Calculated properties

At the r2SCAN+U level, CaCo3O4 [Pmn21, orthorhombic] (remark: the magnetic order is undecided) shows a maximum on-site magnetic moment of 2.47 μB, a magnetization of 0.33 T and a magnetic energy difference ΔE = E_other − E_FM (lowest-energy other order) of -37 meV per magnetic atom.
At the r2SCAN+rVV10 level, PbCdCl4 [I41/amd, tetragonal] shows a computed band gap E_g of 2.97 eV.